formula & symmetry & method & K$_0$ [GPa] \\
\hline
MoNbSi & P3m1 & r2SCAN & 175 \\